4H-SiC (No. 186), S substitutional on C (S<sub>C</sub>), 4H polytype, charge +1, spin 1/2, on the hexagonal site of C, about Cs symmetry, nucleus: Si with 3 C at 1.84 Å and 1 S at 2.31 Å, with the most spin by PBEsol on HSE06 geometries (remark: the isotropic part lacks core polarization) → isotropic ²⁹Si hyperfine coupling a -38.5 MHz, axial ²⁹Si hyperfine coupling b (A∥ = a + 2b) -23.6 MHz
formation of SeH(GeH<sub>3</sub>) and GeH<sub>2</sub>F(OH) from HF and Se(GeH<sub>3</sub>)(GeH<sub>2</sub>OH) in aqueous solution, 1 mol dm⁻³ in pure water, undissociated forms, no explicit solvent by ωB97M-V/C-PCM//B3LYP-D4 (remark: checked against only a few measurements) → Gibbs energy of reaction at 25 °C -12.3 kJ/mol
aqueous oxidation of the Ge-Ge bond of Ge(OGeH3)2(GeH3)-GeH3 (a cluster model of germanium under its native oxide) by peracetic acid, stepwise oxidative pathway, 1 M etchant, 3 added explicit waters by r²SCAN-D4/SMD//B3LYP-D4 (remark: this method missed its lab check) → Gibbs energy of the reactant complex relative to the separated reactants (25 °C) 10.9 kJ/mol, Gibbs energy of the first transition state relative to the separated reactants (Ge-O forms and 4 H transfers, 25 °C) 58.6 kJ/mol, Gibbs energy of the intermediate relative to the separated reactants (adduct, 25 °C) 31.5 kJ/mol, Gibbs energy of the second transition state relative to the separated reactants (2 Ge-O bonds form, Ge-Ge breaks and O-O breaks, 25 °C) 54.4 kJ/mol, Gibbs energy of the product complex relative to the separated reactants (25 °C) -360.1 kJ/mol
monoclinic Hf<sub>0.5</sub>Zr<sub>0.5</sub>O<sub>2</sub> (P21/c) alloyed with La and W at 12.5% and 6.25% of the metal sites, respectively, fully relaxed, single Hf<sub>13</sub>Zr<sub>13</sub>La<sub>4</sub>W<sub>2</sub>O<sub>64</sub> SQS by HSE06 on r²SCAN+rVV10 geometries (remark: not checked against measurements; the monoclinic phase is strongly distorted) → highest filled level relative to the polar Pca21 phase's (aligned at the anions) 0.02 eV, lowest empty level relative to the polar Pca21 phase's (aligned at the anions) 0.21 eV
a Ga vacancy with added 3 H near the interface of amorphous SiO2 on amorphous InGaZnO4, 2.6 Å into the amorphous InGaZnO4 from interface 1 by hybrid DFT (HSE06) (remark: one site in one model; a metastable level; the passivant doesn't stay bonded at the defect; includes a wider rearrangement of the stack; an unsure charge correction; this method missed its lab check) → transition level above valence band of amorphous InGaZnO4 (+5/+4) 1.20 eV
NiCl* on Ni/Si-terminated NiSi(111) with Si* preadsorbed at 2.6 nm⁻², supercell area of 1.16 nm² by optB88-vdW//rev-vdW-DF2 (remark: the same calculation in rev-vdW-DF2 missed its lab check on clean surfaces) → formation energy (against Ni(s), HCl(g) and H2(g)) -1.57 eV, change in adsorption energy from the clean surface (positive if weaker) 0.34 eV
amorphous oxide of Ga and Zn in the atomic ratio 1:2, Zn atom (bonded to 4 O; 3.18 Å from the defect) at interstitial H (charge +1; as a hydroxyl; nearest metals Zn at 2.3 Å, Zn at 2.5 Å, Ga at 2.6 Å, Zn at 2.8 Å and Ga at 2.9 Å) by DFT (r2SCAN) (remark: not checked against measurements; a learned potential made the glass; includes a lasting rearrangement of the glass; without the cell's charged background, about 0.2 eV higher per unit of positive charge; with the core hole its sign may differ) → initial-state Zn 1s binding-energy shift (relative to its element's mean in the defect-free film) -0.15 eV, initial-state Zn 1s binding-energy shift (relative to the same atom without the defect) -0.03 eV
adsorbate-free Mo(110), C atom (bonded to 3 H and C; one of 3 alike) of intact adsorbed (3-aminopropyl)triethoxysilane, adsorption density 0.65 nm⁻² by RPBE ΔSCF on r²SCAN+rVV10 geometries (remark: not checked against measurements; the hole is probably overscreened in this small cell) → core-level C 1s binding-energy shift (relative to C bonded to 3 H and C in gaseous APTES, after adding the adsorbate-free surface's work function) -0.17 eV
wurtzite AlN (P63mc), Zr on Al's site next to a vacancy of Al, charge 0, spin 1, about Cs symmetry, nucleus: Zr with 5 N at 1.95 to 2.57 Å, part of the defect, 4.27 Å from the atom with the most spin by hybrid DFT (HSE06) (remark: the isotropic part is numerically unsure by about 3 MHz; the isotropic part lacks core polarization) → principal ⁹¹Zr hyperfine value (smallest in size) 0.18 MHz, principal ⁹¹Zr hyperfine value (middle in size) 0.75 MHz, principal ⁹¹Zr hyperfine value (largest in size) 1.07 MHz
amorphous oxide of In and Ga in the atomic ratio 2:1, In atom (bonded to 5 O at 2.02 to 2.22 Å), sample 7, generated by quenching, no defect introduced by LAK on r²SCAN geometries (remark: such values missed their lab check, which had only other elements; a learned potential made the glass) → quadrupole coupling C_Q of ¹¹⁵In 316 MHz
substrate-free Hf<sub>0.5</sub>Zr<sub>0.5</sub>O<sub>2</sub> film 6 cation layers thick, cut parallel to the (100) plane of the antipolar Pbca crystal, indexing cell 10.0 × 5.2 × 5.1 Å, alternate-plane Hf/Zr order, adsorbate per face: 2 O as peroxide per 27 Å² by one-shot HSE06 on r²SCAN+rVV10 orbitals and geometries (remark: not checked against measurements) → surface energy (mean of both faces, relative to the crystal and free O2 at 0 K) 2.18 J/m2, energy relative to the bulk monoclinic (P21/c) phase and free O2 at 0 K 656.2 meV per cation, energy of the crystal that it was cut from relative to the bulk monoclinic (P21/c) phase 54.8 meV per cation
unmodified GaN (10-10) surface, ordered monolayer of the thiol C7H8S (R-SH → RS* + H*, R = benzyl, H* on a surface anion), packing density 2.43 molecules/nm², 2 per supercell by rev-vdW-DF2 (remark: this kind of calculation missed its lab check) → monolayer thickness (from the uncoated surface's top atom to the molecules', not counting H) 4.7 Å
unmodified RuAl (110) surface, ordered monolayer of the alkyne C6H10 (R-C≡CH → RCC* + ½ H2, R = butyl), packing density 5.32 molecules/nm², 2 per supercell by optB88-vdW on rev-vdW-DF2 geometries (remark: this kind of calculation missed its lab check; r2SCAN+rVV10's magnetism here may be an artefact; such changes were mostly too negative; noisy by about 0.05 eV) → change in work function on coating -1.26 eV
CH<sub>3</sub>OH* → CH<sub>3</sub>O* + H* on the Sc/Si-terminated ScSi(010) surface (lattice constants c < a < b) by rev-vdW-DF2 (remark: not checked against measurements) → reaction energy (each species adsorbed separately) -1.29 eV
MoO<sub>2</sub>Cl<sub>2</sub>* + SiI<sub>3</sub>* → MoO<sub>2</sub>Cl* + SiClI<sub>3</sub>* on Mo<sub>5</sub>Si<sub>3</sub>(110) (Si termination) by r²SCAN+rVV10//rev-vdW-DF2 (remark: this method puts whole depositions too far uphill) → reaction energy (each species adsorbed separately) -0.54 eV
amorphous In-Zn oxide (In:Zn = 1:2), O atom (bonded to 4 Zn; 3.60 Å from the defect) at interstitial H (charge -1; as a hydroxyl; nearest metals In at 2.4 Å, Zn at 2.5 Å, Zn at 2.5 Å, In at 2.6 Å and Zn at 3.4 Å) by DFT (r2SCAN) (remark: such values missed their lab check; a learned potential made the glass; it may ionize in a larger cell; metals trap two of the electrons, and in HSE06 such forms are almost never as stable as charge +1) → quadrupole coupling C_Q of ¹⁷O 2.66 MHz, field-gradient asymmetry η 0.81